1. amorphous gallium tin zinc oxide (Ga:Sn:Zn = 1:2:4 in atomic ratio) with interstitial hydrogen, mean of the values at the individual sites: hybrid DFT (HSE06) (remark: a learned potential made the glass; not checked against measurements) lowest single-hop barrier for proton transfer to another O, charge +1 0.74 eV, lowest barrier for a single H hop between metal atoms, charge state -1 0.84 eV
2. interstitial Cl in amorphous In-Ga-Zn oxide (In:Ga:Zn = 1:1:2), mean over sites: HSE06 (relaxed in HSE06) (remark: a learned potential made the glass; not checked against measurements; a lower hop is often missed; one hop doesn't show how mobile it is) minimum E_a for a single Cl hop (q = -1) 1.52 eV
3. O-vacancy-bound H (one per vacancy) in a-In₂O₃ with 150 atoms per cell, mean of the values at the individual sites: HISS (remark: a learned potential made the glass; not checked against measurements; only 5 of 12 sites gave a value; in r2SCAN it would probably ionise first at some sites) minimum one-step migration barrier of H from a metal cation to a lattice oxygen, giving OH, in the +1 charge state 1.35 eV
4. F_O defect in amorphous InGaZnO₄, mean of the values at the individual sites: DD-PBE0 (remark: a learned potential made the glass; not checked against measurements; a lower hop is often missed; one hop doesn't show how mobile it is; the sites that gave a value needn't be typical) minimum E_a for a single F hop (q = +1) 1.83 eV
5. missing oxygen atom in amorphous In-Ga-Mg oxide with In, Ga and Mg in the atomic ratio 1:1:1, average of 3 O sites with 1 In, 2 Ga and 1 Mg as nearest neighbors: hybrid DFT (HSE06) (remark: a learned potential made the glass; not checked against measurements) lowest single-hop migration barrier of the vacancy in charge state +2 0.74 eV
6. interstitial Cl in amorphous Ga-Zn-O with an Ga/Zn atomic ratio of 1/1, mean of the values at the individual sites: HISS (remark: a learned potential made the glass; not checked against measurements; a lower hop is often missed; one hop doesn't show how mobile it is) minimum E_a for a single Cl hop (q = -1) 1.37 eV